Calculated properties

- Ru₃Cu₂Co₂ (C2/m, #12): PBEsol+DMFT largest screened d-shell local moment in the paramagnetic phase 0.601 Bohr magnetons, maximum equal-time d-shell moment 1.589 Bohr magnetons, quasiparticle mass enhancement 1.599